## CF4/Ir(111)
rev-vdW-DF2 results
remark: this method missed its lab check
surface binding energy of the adsorbate, Eb (negative if bound): -0.16 eV
E_form (ref. HF(g), CH4(g), H2(g)): 2.35 eV

## CoCp(CO)2 adsorbed on dried amorphous SiO2, with strained, exposed Si and 1.4 free OH per nm², coverage 0.69 per nm², intact
HSE06-D3//r²SCAN+rVV10 results
remark: the same calculation in r2SCAN+rVV10 missed its lab check; one small patch, and a learned potential made the glass; the surface is metastable, as it has a lower form; at best metastable, as a reacted form is lower in r2SCAN+rVV10
adsorption energy, negative when adsorption is favourable: -0.83 eV

## adsorbed XeF2 on a hydroxylated monoclinic HfO2(-111) slab with 2.3 terminal OH, 2.3 bridging OH and 2.3 H2O per square nanometre, coverage 0.76 per nm², intact
ωB97M-V//r²SCAN+rVV10 results
remark: not checked against measurements; at best metastable, as a reacted form is lower in r2SCAN+rVV10
adsorption energy, negative when adsorption is favourable: -0.59 eV

## AlCl3 adsorbed on fluorinated α-Al2O3(0001), with 15.3 bridging F per nm², coverage 0.73 per nm², intact
HSE06-D3//r²SCAN+rVV10 results
remark: not checked against measurements; counts from the monomer, though the vapour can be largely dimers
adsorption energy, negative when adsorption is favourable: -0.53 eV

## adsorbed RuF5 on Al-terminated RuAl(100)
RPBE//rev-vdW-DF2 results
remark: the same calculation in rev-vdW-DF2 missed its lab check
surface binding energy of the adsorbate, Eb (negative if bound): -7.77 eV
formation energy, ΔE_form, using solid Ru, HF gas and H2 gas as references: -3.61 eV

## Cr(CO)6 adsorbed on bare Si(100), with buckled dimers (p(2×2)), coverage 0.85 per nm², intact
HSE06-D3//r²SCAN+rVV10 results
remark: the same calculation in r2SCAN+rVV10 missed its lab check
adsorption energy, negative when adsorption is favourable: -0.67 eV

## TiCl4(ads) on clean Ru(10-10), coverage 1.09 per nm², intact
vdW-DF2 results
remark: the same calculation in r2SCAN+rVV10 missed its lab check
adsorption energy, negative when adsorption is favourable: -2.62 eV

## GeH4 adsorbed on the bare a-InGaZnO4 surface (a = amorphous), coverage 0.86 per nm², intact
ωB97M-V//r²SCAN+rVV10 results
remark: not checked against measurements; one small patch, and a learned potential made the glass
adsorption energy, negative when adsorption is favourable: -0.60 eV

## H2O adsorbed on bare Mo(110), coverage 0.89 per nm², intact
RPA@PBEsol//r²SCAN+rVV10 results
remark: not checked against measurements; at best metastable, as a reacted form is lower in r2SCAN+rVV10
adsorption energy, negative when adsorption is favourable: -0.55 eV

## adsorbed AlH(CH3)I on Al-terminated Al3Ta(110)
RPBE//rev-vdW-DF2 results
remark: the same calculation in rev-vdW-DF2 missed its lab check
surface binding energy of the adsorbate, Eb (negative if bound): -1.39 eV
ΔE_form (ref. Al(s), CH4(g), HI(g), H2(g)): -1.29 eV

## aniline adsorbed on bare Cu2O(111), coverage 0.81 per nm², intact
rev-vdW-DF2//r²SCAN+rVV10 results
adsorption energy, negative when adsorption is favourable: -1.56 eV

## iPrOH adsorbed on bare cubic TaN(100), distorted, coverage 0.65 per nm², intact
rev-vdW-DF2 results
remark: the same calculation in r2SCAN+rVV10 missed its lab check; the thin slab distorts; the surface is metastable, as it has a lower form
adsorption energy, negative when adsorption is favourable: -1.17 eV